N12 run on La₂BaS₄ (Cmcm), neutral F interstitial, supercell size: 28 atoms (remark: doubtful: the moment doesn't fit the electron count, so bands are partly filled on this k-mesh) finished: net spin moment of the cell = 0.561 μB, largest spin moment on one atom = 0.055 μB
PBEsol run on tetragonal SrTiO3 (I4/mcm), H substituting for Ti, 1 in 8 (remark: doubtful: the moment doesn't fit the electron count, so bands are partly filled on this k-mesh) finished: net spin moment of the cell = 1.655 μB, largest spin moment on one atom = 0.240 μB
EV93 run on ordered CdS₀.₅Se₀.₅ (Pmm2), neutral Cd vacancy defect (next to 4 Se), supercell size: 24 atoms (remark: doubtful) finished: net spin moment of the cell = 0.472 μB, largest spin moment on one atom = 0.070 μB
PBEsol run on SnWO₄ (P2₁3), Ga dopant on a Sn site, 1/4 substitution finished: net spin moment of the cell = 0.999 μB, largest spin moment on one atom = 0.428 μB
r²SCAN run on CdI₂, S dopant on an I site in a sheet, 1/24 substitution finished: net spin moment of the cell = 1 μB
PBEsol run on stannite Cu2HgSiTe4 (I-42m), Mo substituting for Hg, 1 in 4 (remark: doubtful: the moment doesn't fit the electron count, so bands are partly filled on this k-mesh) finished: net spin moment of the cell = 1.79 μB, largest spin moment on one atom = 1.099 μB
TM run on Bi₂SrO₆ (P-31m), Hf dopant on a Bi site, 1/6 substitution finished: net spin moment of the cell = 0.998 μB, largest spin moment on one atom = 0.109 μB
LAK run on zincblende InN, Nb dopant on an In site, 1/16 substitution (remark: doubtful) finished: net spin moment of the cell = 0.002 μB
r²SCAN run on EuRbAsS₃ (P2₁/c), neutral native Rb interstitial, supercell size: 24 atoms finished: net spin moment of the cell = 27 μB, largest spin moment on one atom = 6.777 μB
PBEsol run on K2SrSnBr6 (R3), neutral Br vacancy (site 2 of 2), 30-atom cell finished: net spin moment of the cell = 1 μB, largest spin moment on one atom = 0.309 μB
BEEF-vdW run on Ga4Al3N3P4 (Cm), neutral Al vacancy (next to 1 N), 42-atom cell (remark: doubtful) finished: net spin moment of the cell = 0.349 μB, largest spin moment on one atom = 0.026 μB
vdW-DF-cx run on ordered MoS₁.₂₅Se₀.₇₅ (P3m1), Sb dopant on a S site (site 1 of 5), x_Sb = 6.67% (remark: doubtful) finished: net spin moment of the cell = 0.208 μB, largest spin moment on one atom = 0.049 μB
PBEsol run on Mo₂LaRbO₈ (P4/nnc), neutral Mo vacancy defect, supercell size: 24 atoms finished: net spin moment of the cell = 2 μB, largest spin moment on one atom = 0.334 μB
HSE06 run on Ca₃BSbO₃ (P6₃/mmc), Cl dopant on an O site, 1/18 substitution (remark: doubtful) finished: net spin moment of the cell = 0.500 μB, largest spin moment on one atom = 0.009 μB
PBEsol run on Gd₂GeO₅ (P2₁/c), Rh dopant on a Ge site, 1/4 substitution finished: net spin moment of the cell = 57 μB, largest spin moment on one atom = 6.868 μB
LDA run on RbGeVCl₆ (P312), neutral He interstitial, supercell size: 27 atoms finished: net spin moment of the cell = 6 μB, largest spin moment on one atom = 1.875 μB
TASK run on ThLi₂K₂S₄ (C2/m), P dopant on a S site (next to 1 Li), 1/16 substitution finished: net spin moment of the cell = 1 μB, largest spin moment on one atom = 0.348 μB
SCAN+rVV10 run on PtFr₂H₄ (I4/mmm), neutral Fr vacancy defect, supercell size: 28 atoms finished: net spin moment of the cell = 1 μB, largest spin moment on one atom = 0.211 μB
Hartree-Fock run on PtGeS₂Se (C2/m), P dopant on a S site (2-fold site), x_P = 12.5% finished: net spin moment of the cell = 1 μB, largest spin moment on one atom = 0.421 μB
r²SCAN run on Cu2ZnSiS2Se2 (C2), Ni substituting for Cu, 1 in 8 finished: net spin moment of the cell = 1.001 μB, largest spin moment on one atom = 0.797 μB
r²SCAN+D3(BJ)-ATM run on ordered K₀.₅Na₀.₅TaO₃ (Amm2), Ti dopant on a Ta site, 1/6 substitution (remark: doubtful: the moment doesn't fit the electron count, so bands are partly filled on this k-mesh) finished: net spin moment of the cell = 0.883 μB, largest spin moment on one atom = 0.106 μB
PBEsol run on ordered AlP₀.₄Sb₀.₆ (I-4m2), neutral Al vacancy defect (site 2 of 3), supercell size: 50 atoms finished: net spin moment of the cell = 0.962 μB, largest spin moment on one atom = 0.069 μB
optB86b-vdW+U run on IrCa₄O₆ (R-3c), Sn dopant on an Ir site, 1/4 substitution finished: net spin moment of the cell = 3.001 μB, largest spin moment on one atom = 0.639 μB
PBEsol run on CoCl₃, neutral Cl vacancy defect in a sheet, supercell size: 32 atoms finished: net spin moment of the cell = 3 μB, largest spin moment on one atom = 1.200 μB
r²SCAN+D3(BJ) run on VInBaF₆ (P3m1), neutral He interstitial, supercell size: 27 atoms finished: net spin moment of the cell = 6 μB, largest spin moment on one atom = 1.632 μB
PBEsol+U run on B-Nb2O5 (C2/c), Zn substituting for Nb, 1 in 8 finished: net spin moment of the cell = 3 μB, largest spin moment on one atom = 0.993 μB
r²SCAN+rVV10 run on kesterite SnZnCu₂Se₄, Cr dopant on a Sn site, x_Cr = 12.5% finished: net spin moment of the cell = 2.007 μB, largest spin moment on one atom = 2.926 μB
PBEsol+SOC run on MgCd6Se3Te4 (R3m), Bi substituting for Cd (site 5 of 6), 1 in 18 (remark: doubtful: the moment doesn't fit the electron count, so bands are partly filled on this k-mesh) finished: net spin moment of the cell = 0.537 μB, largest spin moment on one atom = 0.127 μB, largest orbital moment on one atom, in size = 0.045 μB
HSE06 run on ordered PtSe₁.₅Te₀.₅ (C2/m), Cr dopant on a Pt site (next to 5 Se and 1 Te), 1/12 substitution finished: net spin moment of the cell = 2.834 μB, largest spin moment on one atom = 3.135 μB
HISS run on 1T-HfS₂, Gd dopant on a Hf site, 1/9 substitution (remark: doubtful) finished: net spin moment of the cell = 6.25 μB, largest spin moment on one atom = 6.974 μB
BLYP+D3(BJ) run on α-Li₃N, O dopant on a N site, 1/8 substitution (remark: doubtful: the moment doesn't fit the electron count, so bands are partly filled on this k-mesh) finished: net spin moment of the cell = 0.703 μB, largest spin moment on one atom = 0.059 μB
rVV10 run on β-GaSe (P63/mmc), Ta substituting for Se, 1 in 16 (remark: doubtful: the cell isn't fully relaxed) finished: net spin moment of the cell = 1 μB, largest spin moment on one atom = 0.538 μB